Simulation summary

We ran r²SCAN on VCu₂ in I4/mmm, tetragonal and found that its average volume per atom is 12.0 A^3/atom. When Mn_Ti (site 1 of 3) in Ti₅Si in Cmmm, orthorhombic (1 in 30) is calculated with HISS, the density of states N(E) averaged over approximately E_F ± 0.4 eV is 0.684 states/eV per atom. We ran r2SCAN+D3(BJ) on VPtS2Se2 in C2/m and found that its average volume per atom is 19.3 A^3/atom. We ran optB88-vdW on the (110) facet of ordered HgSe₀.₅Te₀.₅ in Pmn2₁, orthorhombic (8.0 Å film) and found that its E_vac − E_CBM is 4.13 eV.